## Hg₄ZnMg₂Te₇ (R3m)
r2SCAN results
formation energy: -0.48 eV per atom